Calculated properties

We ran r2SCAN+rVV10 on the reaction [CH3S]* + HfCp(NMe2)3 → NMe2* + [CH3S]Hf(C5H5)(NMe2)2 (HfCp(NMe2)3 = (cyclopentadienyl)tris(dimethylamido)hafnium) at a full inhibitor layer of methanethiol (bound by MeSH → CH3S* + ½ H2; 6.1 per nm²), less one molecule per cell, on bare Cu(111) (1.48 nm² cell) and found that its q<sub>Bader</sub> of the reacting Cu atom at the transition state is 0.23 e, its q<sub>Bader</sub> of the reacting S atom at the transition state is -0.52 e, its q<sub>Bader</sub> of the reacting Hf atom at the transition state is 2.29 e and its q<sub>Bader</sub> of the reacting N atom at the transition state is -1.07 e.